With PBEsol on r2SCAN+rVV10 geometries, we obtain for an unsupported 4-cation-layer (100) slab cleaved from ferroelectric o-ZrO2 (Pca21) (P ∥ c, 2 H2O(ads) per face, 26 Å² cell) (remark: not checked against measurements) an excess energy over the bulk monoclinic (P21/c) polymorph and free H2O molecules at 0 K of -24.4 meV per cation and a polymorph energy of the bulk from which the slab was cut, measured from the monoclinic (P21/c) bulk of 52.3 meV per cation. With PBEsol on r2SCAN+rVV10 geometries, we obtain for a nonpolar o-phase (Pbcn) HfO2 (110) film with 4 layers of metal ions and vacuum on both sides (planes indexed using lattice constants 4.9, 5.7, 5.2 Å, after adsorption of 2 H2O on each face of the 39 Å² cell) (remark: not checked against measurements) an excess energy over the bulk monoclinic (P21/c) polymorph and free H2O molecules at 0 K of 112.2 meV per cation and a polymorph energy of the bulk from which the slab was cut, measured from the monoclinic (P21/c) bulk of 133.1 meV per cation. With LDA on r2SCAN+rVV10 geometries, we obtain for a free-standing (110) film of 8 cation layers cut from tetragonal (P42/nmc) Hf0.5Zr0.5O2 (indexed on a 3.6 × 3.6 × 5.2 Å cell, Hf and Zr in alternate planes, with 2 H2O taken up on each face per 26 Å² cell) (remark: not checked against measurements; it may have no barrier to the lower form; only metastable) an excess energy over the bulk monoclinic (P21/c) polymorph and free H2O molecules at 0 K of -49.2 meV per cation.